Computed values

r2SCAN predicts that a (110) slab of orthorhombic Al6 Tc1 [Cmcm] (top layer Al, then 2 Al) has a specific surface energy of 1.47 J m-2.

r2SCAN gives the (111) surface of BeP2 [P41212] (ending in BeP2 over 3 P) a specific surface energy of 0.99 J m-2.

r2SCAN predicts that a (011̄2) slab of rhombohedral ordered Ca₂Ge₀.₅Si₀.₅ [R3̄m] (top layer 2 Ca, then GeSi) has a specific surface energy of 0.55 J m-2.

r2SCAN gives a (110) slab of sillenite-type Bi₁₂GeO₂₀ (top layer a half layer of Bi, then 3 O) a specific surface energy of 0.57 J m-2.